{"formula": "trigonal ordered HgS0.5Se0.5", "sg": "#156", "case": "under biaxial strain of -2.4% in the (0001) plane", "xc": "PBEsol+D3(BJ)", "volume [Å³/atom]": 26.2}
{"formula": "K2WCl6", "sg": "Fm-3m", "case": "at 1 GPa", "xc": "WC", "Fermi-level density of states [states/eV per atom]": 1.135}
{"formula": "rhombohedral MnCrO3", "sg": "#146", "xc": "DFT-PBE", "theoretical density [g/cm3]": 5.224, "avg. NN distance r_NN [Å]": 1.952, "length of lattice vector a [Å]": 5.019, "c-axis lattice parameter [Å]": 13.54, "⟨d⟩ from the Mn site to its 6 NNs [Å]": 2.021}
{"formula": "PrNi2B2C", "sg": "I4/mmm", "case": "-1.2% biaxial strain in the (110) plane", "xc": "SevenNet-0 (machine-learned potential)", "volume [Å³/atom]": 11.4}
{"formula": "Heusler Co2MnGa", "sg": "#225", "lab value": "ordered moment 3 μB (L21, for Mn)", "xc": "DFT (LDA)", "c12 [GPa]": 212.7, "c44 [GPa]": 166.9, "maximum local spin moment [μB]": 2.489, "Poisson's ratio from the Hill-averaged bulk and shear moduli": 0.321, "v_L (polycrystal) [km/s]": 6.339, "transverse sound velocity v_t of the polycrystalline aggregate [km/s]": 3.257}
{"formula": "monoclinic ordered HfVSi1.5Ge0.5", "sg": "#6", "xc": "SevenNet-0 (machine-learned potential)", "volume [Å³/atom]": 15.5}
{"formula": "cristobalite-type boron arsenate", "case": "+2% uniaxial strain parallel to [110]", "xc": "DFT-PBE", "softest optical mode frequency at q = 0 (negative if unstable) [cm-1]": 193.0}
{"formula": "orthorhombic Ag5CuSn2", "sg": "#25", "case": "under biaxial strain of -1% in the (010) plane", "xc": "vdW-DF-cx", "remark": "doubtful", "E_strained − E_unstrained [meV per atom]": 1.723}
{"formula": "tetragonal HfSnO4", "sg": "#88", "case": "P = 12 GPa", "xc": "DFT-PBEsol", "volume [Å³/atom]": 10.6}
{"formula": "WMoO4", "case": "sheet", "xc": "DFT-PBE", "calculated E_g [eV]": 1.19}
{"formula": "TiV4CuBi2", "sg": "I4/mcm", "xc": "DFT-PBE", "net magnetic moment μ [μ_B/atom]": 0.00}
{"formula": "ScCo2", "sg": "Fd-3m", "xc": "PET-OMat-S (machine-learned potential)", "bulk modulus K [GPa]": 118}